Computed values

Q: What does r²SCAN-D4//ωB97X-D3(BJ) give for the gas-phase ligand exchange CoCl2 + SiH2I2 → CoClI + SiH2ClI (remark: not checked against measurements)?
A: The ΔH‡ for the quartet channel at T = 298 K referenced to the isolated reactants is 6.2 kJ mol⁻¹.

Task: estimate the collision-limit rate theory on PW6B95-D3(BJ)//ωB97X-D3(BJ) result for WBr5 + AlI3 → WBr4I + AlBrI2 (gas-phase ligand exchange) (remark: not checked against measurements; no saddle was found, and the real rate may be far lower; strong spin-orbit coupling is left out).
Answer: log10 of an upper limit on the rate constant (cm³ molecule⁻¹ s⁻¹) at 100 °C in the high-pressure limit -9.9, log10 of an upper limit on the rate constant (cm³ molecule⁻¹ s⁻¹) at 200 °C in the high-pressure limit -9.8, log10 of an upper limit on the rate constant (cm³ molecule⁻¹ s⁻¹) at 300 °C in the high-pressure limit -9.8 and log10 of an upper limit on the rate constant (cm³ molecule⁻¹ s⁻¹) at 400 °C in the high-pressure limit -9.7

Q: What does ωB97M-V/C-PCM//B3LYP-D4 give for Si–Ge bond cleavage in Si(OH)3-GeH3 (SiGe cluster model) by HF2⁻ and NH4⁺ in aqueous solution (associative reaction path, 1 M etchant as a preformed complex, 3 added explicit waters) (remark: this method missed its lab check)?
A: The ΔGRC relative to isolated reactants (T = 25 °C) is 7.6 kJ mol⁻¹, the Gibbs free energy of the first transition state (Si-F bond formation) relative to the separated reactants at 25 °C is 49.3 kJ mol⁻¹, the ΔG(INT1, adduct) at 25 °C relative to separated reactants is 27.5 kJ mol⁻¹, the G_rel(TS2) at 25 °C (Si–Ge bond rupture, isolated reactants = 0) is 36.2 kJ mol⁻¹, the ΔG(separated reactants → Int2) at 25 °C, with the bond cleaved and a new substituent on the central atom is 21.1 kJ mol⁻¹ and the ΔG(TS3, 2 H transfers) vs. separated reactants at 25 °C is 32.8 kJ mol⁻¹.

Q: What does HSE06 hybrid DFT give for Ru on Hf's site in a stack of amorphous HfO2 between Ru(0001) electrodes (in the a-HfO2 dielectric, 8.5 Å from the terminating plane of the electrode at interface 1, first shell of 7 O, density per area 10.5×10¹³ cm⁻²) (remark: one site in one model; includes a wider rearrangement of the stack; includes a false magnetism of the electrode; far spins add noise; a hybrid's energy for a metal is a doubtful reference; not checked against measurements)?
A: The formation energy at the electrode Fermi level, referenced to hcp Ru and hcp Hf is 7.00 eV.

Task: estimate the transition-state theory on RPBE with r²SCAN+rVV10's prefactor result for an isolated Ti adatom at the A-type step (square microfacet) of Os(0001) (remark: the same calculation in r2SCAN+rVV10 missed its lab check on barriers).
Answer: jump rate per path parallel to the step at its foot, 25 °C 0.27 s⁻¹, jump rate per path parallel to the step at its foot, 100 °C 130 s⁻¹, jump rate per path parallel to the step at its foot, 250 °C 140000 s⁻¹ and jump rate per path parallel to the step at its foot, 400 °C 6.8e+06 s⁻¹

Task: estimate the TASK result for a missing Se atom near the interface between an amorphous Al2O3 overlayer and monolayer WSe2 (d = 1.6 Å from interface 1 into ML WSe2) (remark: one site in one model; includes a wider rearrangement of the stack; the same calculation in HSE06 missed its lab check).
Answer: (0/-1) charge transition level above the VBM of monolayer WSe2 1.22 eV

Task: estimate the r2SCAN meta-GGA result for a single additional Sb atom in AlCTi2 [P63/mmc, No. 194] (in an Al site, the original Al pushed off it).
Answer: local magnetic moment on Sb 0 Bohr magnetons, defect relaxation volume 14.1 Å^3, shortest antimony-titanium distance 2.88 Å and shortest antimony-aluminum distance 3.14 Å

Task: estimate the PBEsol ΔSCF on r²SCAN+rVV10 geometries result for an F atom (bonded to Mo; F-Mo 1.86 Å) of intact adsorbed MoF6 on hydroxylated β-Ga2O3(010), with 5.8 terminal OH and 5.8 bridging OH per nm² (coverage 0.73 per nm²) (remark: not checked against measurements; at best metastable, as a reacted form is lower; a bond of the surface opens; less sure, as electrons probably drifted into a level that the hole pulls down).
Answer: F 1s binding energy minus that of F bonded to Mo in gaseous MoF6 -3.17 eV

Q: What does DD-r²SCAN + one-dimensional multiphonon theory with HSE06 coupling give for the Al_Ge-N_Ge associate in Ge (M_tot = 1 μ_B at q = -1, M_tot = 0 μ_B at q = -2) (remark: one charge is never the lowest (negative U); the carrier changes its orbital on the way; such values missed their lab check badly, and real capture can be far faster)?
A: The electron-capture cross section of the -1 charge state at 300 K, direct multiphonon process is 5.2e-15 cm².

Task: estimate the PW6B95-D3(BJ)//ωB97X-D3(BJ) result for the gas-phase abstraction reaction of Ta(CH3)3Cl2 with OH to give Ta(CH2)(CH3)2Cl2 and H2O (remark: the same calculation in ωB97M-V missed its lab check on transition metals' reaction enthalpies).
Answer: enthalpy change of the reaction at 298 K -85.1 kJ mol⁻¹

Q: What does HSE06 on r²SCAN geometries give for a Zn atom (bonded to 4 O at 1.96 to 1.98 Å) in amorphous In-Ga-Zn oxide (In:Ga:Zn = 3:1:1) (defect-free, quenched sample 5) (remark: such values missed their lab check; a learned potential made the glass)?
A: The electric quadrupole interaction constant C_Q(⁶⁷Zn) is 16.9 MHz.

Task: estimate the r²SCAN ΔSCF on r²SCAN+rVV10 geometries result for an N atom (bonded to 2 C and Si, and to Ti of the surface) of intact adsorbed SiH3(NMe2) on TiN(100) (clean surface) (adsorption density 0.86 nm⁻²) (remark: its lab check passed, but had no case like this; the hole is probably overscreened in this small cell).
Answer: binding energy of the N 1s photoemission line (zero at the Fermi level, calibrated using one measured line) 399.85 eV, N 1s CLS relative to the substrate component 2.63 eV and N 1s final-state shift vs. the substrate line 1.40 eV